First-principles data

At the HSE level, LiAg₃ZrSe₄ (P-43m, No. 215) shows a volume of 26.8 Å³/atom. According to GGA-PBEsol, a (100) film of FeCo₄Ge (about 15 Å thick (on the ordered crystal's own axes)) has a density of states within about 0.2 eV of the Fermi level of 1.142 states/eV per atom, a spin polarisation near the Fermi level of -56.47 % and a largest spin moment on one atom of 2.425 μB.